First-principles data

According to evGW0@r²SCAN, fluorite-type SiO<sub>2</sub> has a computed band gap of 3.7 eV. When SiO2 (amorphous, fused silica) is measured, the band gap is 9.0 eV (298 K).
At the r2SCAN level, TiCo<sub>2</sub>NiSi<sub>5</sub> (P3m1, #156) (-0.8% uniaxial strain parallel to [11-20]) shows a reflectance at 589 nm of 39.67 %, a refractive index n (λ = 589 nm) of 3.624, a 589 nm extinction coefficient of 1.626, a refractive index n (λ = 193 nm) of 1.923 and a 193 nm extinction coefficient of 2.777.
At the r²SCAN+SOC level, LaCoAl<sub>6</sub> (P4/mmm, #123) shows a N(E) within ~0.2 eV of E<sub>F</sub> of 0.392 states/eV per atom.
According to PBEsol, InSbSTe<sub>2</sub> (Imm2, #44) has a mass density of 6.332 g/cm^3, an average nearest-neighbor distance of 2.889 Å, an a-axis lattice constant of 4.147 Å, a unit-cell parameter b of 6.050 Å, a lattice parameter c of 21.90 Å and a mean bond length between the In site and its 6 nearest neighbours of 2.992 Å.
According to BEEF-vdW, Y<sub>4</sub>Hf<sub>2</sub>As<sub>5</sub>P (Cm, #8) (-2.4% uniaxial strain parallel to [010]) has a N(E) within ~0.4 eV of E<sub>F</sub> of 0.289 states/eV per atom.
At the MACE-MPA-0 (machine-learned potential) level, PbGeTeO<sub>6</sub> (P312, #149) shows a formation energy of -1.5 eV per atom.
According to AM05, MgAl<sub>2</sub>N (P6<sub>3</sub>/mmc, #194) (remark: doubtful) has a N(E) within ~0.2 eV of E<sub>F</sub> of 0.234 states/eV per atom.
At the r2SCAN level, Mg<sub>3</sub>Y<sub>3</sub>RhAgZn (P-6, #174) shows a volume of 22 Å3/atom.